Simulation summary

1. thortveitite-type Y2Si2O7, (110)-oriented surface, 16.1 Å film: PBE0@PBE electron affinity 1.32 eV
2. AlAs, (110) film, about 14 Å thick, with P for the outermost As: revTPSS electron affinity 4.54 eV
3. Zn3SeTe2 (#156), (11-20)-oriented surface, 4.2 Å film: HSE06@PBE electron affinity 2.78 eV
4. rhombohedral LaOF (R-3m), (11-20) surface, 8.0 Å film: WC electron affinity 0.37 eV
5. Al2TeSe, 2D sheet: PBE (remark: doubtful) electron affinity 3.61 eV
6. MgZnNF (#187), (11-20)-oriented surface, 5.3 Å film: PBEsol+D3 electron affinity 3.21 eV
7. InScO3 (#156), (11-20)-oriented surface, 6.7 Å film: PBEsol electron affinity 3.24 eV
8. K4BePAs (#160), (11-20)-oriented surface, 8.5 Å film: HSE06 electron affinity 2.23 eV